{"formula": "conversion of Rh(acac)(CO)2* to co-adsorbed Rh(acac)(CO)* and CO* on Rh(111) covered beforehand with 5.1 C2H5 per nm²", "case": "1.57 nm² cell, acac: acetylacetonate", "xc": "r2SCAN+rVV10//rev-vdW-DF2", "remark": "the same calculation in rev-vdW-DF2 missed its lab check on clean surfaces' barriers; the slab's lower magnetic state isn't used", "ETS − EIS, with the adsorbed reactant as initial state [eV]": 0.28, "saddle-point energy with respect to the gaseous reactant [eV]": -1.95, "ETS(covered) − ETS(clean), both relative to the gas phase [eV]": 1.76}
{"formula": "reaction Mo(CH2CHCH2)Cp(CO)2* → Mo(cyclo[CCHCHCHCH])(CH2CHCH2)(CO)2* + H* on Mo(110) precovered with 4.6 NH per nm²", "case": "1.75 nm² cell", "xc": "r2SCAN+rVV10//rev-vdW-DF2", "remark": "the same calculation in rev-vdW-DF2 missed its lab check on clean surfaces' barriers; the barrier may be too high, as the path starts above the reactants' lowest state", "ETS − EIS, with the adsorbed reactant as initial state [eV]": 1.61, "saddle-point energy with respect to the gaseous reactant [eV]": -3.64, "ETS(covered) − ETS(clean), both relative to the gas phase [eV]": 1.01}